DFT results

Crystal; System; Theory; Remark; Intensity-weighted band centre (harmonic) [cm⁻¹]
hydroxylated α-cristobalite SiO2(101) (single silanols, 4.9 OH/nm²); "band of the bend of OH bonded to Si (mixed with the Si-O stretch of OH bonded to Si; motion of the slab's own bonds; the 3rd highest in wavenumber of 3 such; 2 modes per cell) at the reacting site before the step Hf-O-H* + TiCl4 → Hf-O-TiCl3* + HCl (earlier: HfCl4 binds at O-H and loses Cl as HCl, then H2O replaces the grafted group's Cl with OH, releasing HCl (three times)), slab model with a cell area of 1.6 nm²"; GGA-PBEsol; such values missed their lab check in r2SCAN+rVV10; 879